Calculated properties

With ωB97M-V//ωB97X-D3(BJ), we obtain for the dissociation of gaseous RuI3⁺ into RuI2 and I⁺ (remark: not checked against measurements; includes a large, rough spin-orbit shift; a ground state's spin is unsure) a dissociation energy at 0 K of 2.97 eV.

With ωB97M-V//ωB97X-D3(BJ), we obtain for the gas-phase dissociation Sn(iPr)(NMe2)2⁻ → Sn(iPr)(NMe2)⁻ + NMe2 (remark: not checked against measurements) a dissociation energy at 0 K of 2.56 eV.

With ωB97M-V//ωB97X-D3(BJ), we obtain for the gas-phase dissociation InCpCl2⁻ (rearranged) → InCl2 + Cp⁻ (remark: not checked against measurements) a dissociation energy at 0 K of 2.38 eV.

With ωB97M-V//ωB97X-D3(BJ), we obtain for the SnF⁻ + NH2 dissociation channel of gas-phase SnF(NH2)⁻ (remark: not checked against measurements) a dissociation energy at 0 K of 2.82 eV.

With ωB97M-V//ωB97X-D3(BJ), we obtain for TaCl5(C2H4)⁻(g) → TaCl4(C2H4)(g) + Cl⁻(g) (remark: not checked against measurements) a dissociation energy at 0 K of 2.64 eV.

Calculations on the gas-phase dissociation InMe2(tBu)⁺ → InMe2⁺ + tBu with ωB97M-V//ωB97X-D3(BJ) (remark: not checked against measurements) yield a dissociation energy at 0 K of 0.99 eV.

Calculations on gas-phase decomposition of the C5F10O⁻ anion to CF3⁻ and neutral CF3CFC(O)CF3 (parent molecule: perfluoro(3-methyl-2-butanone)) with ωB97M-V//ωB97X-D3(BJ) (remark: not checked against measurements) yield a dissociation energy at 0 K of 3.11 eV.

Calculations on the dissociation of gaseous NiCl2(PH3)⁺ into NiCl(PH3) and Cl⁺ with ωB97M-V//ωB97X-D3(BJ) (remark: not checked against measurements; the double hybrid and the other functionals disagree) yield a dissociation energy at 0 K of 6.56 eV.